First-principles data

the third transition state in the aqueous cleavage of the In-As bond of In(OH)2(H2O)-AsH2 (a cluster model of InAs) by H2SO4, 3 further explicit waters, etchant at 1 mol/L, its parts already together, a path on which the metal first binds the new group; at this point: In-As breaks by B3LYP-D4/C-PCM -> In-As distance (bond to the leaving group) 3.239 Å, magnitude of the imaginary frequency 59 cm-1